Task: estimate the hybrid DFT (HSE06) result for TlAlCrF7 [Cmcm, No. 63].
Answer: computed band gap 5.04 eV

Q: What does DFT (r2SCAN) give for RbB5C [P4mm, No. 99] (treated as non-magnetic)?
A: The computed band gap is 1.13 eV.